compound & case & method & remark & result \\
\hline
wurtzite-structure Al0.67Sc0.33N containing 4.17 at.% zinc and 4.17 at.% hafnium relative to total cations & stress-free, one quasi-random Al28Sc16Hf2Zn2N48 cell & HSE06 on r2SCAN+rVV10 geometries & this method missed its lab check & calculated band gap (counting any defect levels) 4.02 eV \\
HfO2:In (Pca2₁, 6.25% cation-site substitution, 1.56% of O sites vacant for charge balance) & (001) film at -2% biaxial strain, one quasi-random Hf30In2O63 cell, uniform polarization reversal with oxygen crossing the cation planes, through Pbcm & HSE06 on r2SCAN+rVV10 geometries & - & calculated band gap (at the transition state) 4.94 eV \\
a bilayer of SnSSe (Se-Sn-S from the bottom) on SnS2 in AbC AcB stacking & sites lettered from the bottom, anions in capitals, strained to a common lattice & rev-vdW-DF2 & not checked against measurements & calculated band gap 0.61 eV \\
Mg-W co-doped h-BN-like GaN (6.25% Mg, 2.08% W of cation sites), constrained to be planar & stress-free, one quasi-random Ga44Mg3WN48 cell & HSE06 on r2SCAN+rVV10 geometries & this method missed its lab check & calculated band gap (counting any defect levels) 2.40 eV \\
wurtzite AlN with Zn on 8.33% of the cation sites and Zr on 8.33% of the cation sites & (0001) film at +1% biaxial strain, one quasi-random Al40Zn4Zr4N48 cell, uniform polarization reversal through the layered hexagonal structure & HSE06 on r2SCAN+rVV10 geometries & - & calculated band gap (at the transition state) 2.92 eV \\
antipolar orthorhombic HfO2 (space group Pbca) in which aluminum and yttrium substitute for 3.12% and 3.12% of the cations, respectively, and 1.56% of the oxygen sites are left empty to compensate & stress-free, one quasi-random Hf30AlYO63 cell & DFT-LDA & not checked against measurements & calculated band gap (counting any defect levels) 3.98 eV \\
lead- and tantalum-doped TiO2 anatase (1 Pb and 2 Ta in place of titanium in 16 formula units) & lowest arrangement found, stress-free, space group P1 & DD-PBE0 on r2SCAN+rVV10 geometries & not checked against measurements & calculated band gap 2.31 eV \\
a bilayer of MoSiGeN4 (N-Ge-N-Mo-N-Si-N from the bottom) on WSi2N4 in AbBcBbA BcCaCcB stacking & sites lettered from the bottom, anions in capitals, strained to a common lattice & HSE06 on r2SCAN+rVV10 geometries & not checked against measurements & calculated band gap 1.11 eV \\
RP-structured Ca4Ti3O10 & (001) film at +2% biaxial strain, space group Pc & GGA-PBEsol & not checked against measurements; the Ruddlesden-Popper cell can't hold tilts that may lower it & calculated band gap 2.59 eV \\
Hf0.5Zr0.5O2:Y (Pca2₁, 12.5% cation-site substitution, 3.12% of O sites vacant for charge balance) & clamped to the polar phase's (111) plane at 0% biaxial strain, in its own lowest orientation, one quasi-random Hf14Zr14Y4O62 cell & r2SCAN+rVV10 & not checked against measurements & calculated band gap (counting any defect levels) 4.18 eV \\
aluminum-doped Hf0.25Zr0.75O2, monoclinic P21/c polymorph, 12.5% cation-site substitution, 3.12% of O sites vacant as compensation & stress-free, one quasi-random Zr21Hf7Al4O62 cell & HSE06 on r2SCAN+rVV10 geometries & not checked against measurements & calculated band gap (counting any defect levels) 5.27 eV \\
indium- and tungsten-doped TiO2 anatase (2 In and 1 W in place of titanium in 16 formula units) & lowest arrangement found, stress-free, space group C2 & r2SCAN+rVV10 & not checked against measurements & calculated band gap 2.51 eV \\
zinc blende Al0.75Sc0.25N with Mg on 8.33% of the cation sites and Ti on 8.33% of the cation sites & stress-free, one quasi-random Al28Sc12Ti4Mg4N48 cell & HSE06 on r2SCAN+rVV10 geometries & this method missed its lab check & calculated band gap (counting any defect levels) 3.17 eV \\
ZrO2, tetragonal, S.G. P42/nmc, cation sites 6.25% Sr and 6.25% Mo & stress-free, one quasi-random Zr28Sr2Mo2O64 cell & HSE06 on r2SCAN+rVV10 geometries & not checked against measurements & calculated band gap (counting any defect levels) 3.58 eV \\
antipolar orthorhombic (Pbca) ZrO2 with Zn on 3.12% of the cation sites and compensating vacancies on 1.56% of the O sites & clamped to the polar phase's (001) plane at +2% biaxial strain, in its own lowest orientation, one quasi-random Zr31ZnO63 cell & HSE06 on r2SCAN+rVV10 geometries & not checked against measurements & calculated band gap (counting any defect levels) 5.13 eV \\
antipolar orthorhombic Pbca Hf0.5Zr0.5O2 with a europium cation fraction of 6.25% and a compensating oxygen-vacancy concentration of 1.56% of O sites & stress-free, one quasi-random Hf15Zr15Eu2O63 cell & r2SCAN+rVV10 & not checked against measurements; 4f levels left out & calculated band gap (counting any defect levels) 3.93 eV \\
an α-In2Se3-type monolayer of Al2SeTe2 (Se-Al-Te-Al-Te from the bottom) & relaxed from a polar start, fourfold metal below and sixfold above & DFT-LDA & not checked against measurements; rough, as the gap is nearly or fully closed; another form is lower than the polar one & calculated band gap 0.11 eV \\
a bilayer of GaSe-type GaInS2 (S-In-Ga-S from the bottom) on ZrS2 in AbC BaaB stacking & sites lettered from the bottom, anions in capitals, strained to a common lattice & r2SCAN+rVV10 & not checked against measurements & calculated band gap 1.41 eV \\
non-polar orthorhombic (Pbcn) HfO2 with Y on 6.25% of the cation sites and compensating vacancies on 1.56% of the O sites & clamped to the polar phase's (111) plane at +3% biaxial strain, in its own lowest orientation, one quasi-random Hf30Y2O63 cell & HSE06 on r2SCAN+rVV10 geometries & not checked against measurements & calculated band gap (counting any defect levels) 5.14 eV \\
polar orthorhombic Hf0.5Zr0.5O2 with Ti substituting for 12.5% of the cations & (111) film at 0% biaxial strain, one quasi-random Hf14Zr14Ti4O64 cell, uniform polarization reversal through the tetragonal structure & HSE06 on r2SCAN+rVV10 geometries & the tetragonal structure is distorted & calculated band gap (at the transition state) 4.66 eV \\
wurtzite-structure GaN containing 4.17 at.% beryllium and 4.17 at.% silicon relative to total cations & stress-free, one quasi-random Ga44Be2Si2N48 cell & GGA-PBEsol & the same calculation in HSE06 missed its lab check & calculated band gap (counting any defect levels) 1.98 eV \\
rutile TiO2 with 3 Sb for Ti and 1 Li for Ti in 16 formula units & lowest arrangement found, stress-free, space group C2 & HSE06 on r2SCAN+rVV10 geometries & not checked against measurements; the rutile cell can't hold a distortion that may lower it & calculated band gap 3.51 eV \\
Sc,W co-doped antipolar orthorhombic Pbca HfO2 with 6.25% Sc and 3.12% W on the cation sites & stress-free, one quasi-random Hf29Sc2WO64 cell & HSE06 on r2SCAN+rVV10 geometries & not checked against measurements & calculated band gap (counting any defect levels) 3.98 eV \\
tetragonal (P42/nmc) HfO2 with Sr on 6.25% of the cation sites and compensating vacancies on 3.12% of the O sites & clamped to the polar phase's (111) plane at 0% biaxial strain, in its own lowest orientation, one quasi-random Hf30Sr2O62 cell & HSE06 on r2SCAN+rVV10 geometries & not checked against measurements; the tetragonal cell is distorted, and is tetragonal only on average & calculated band gap (counting any defect levels) 5.88 eV \\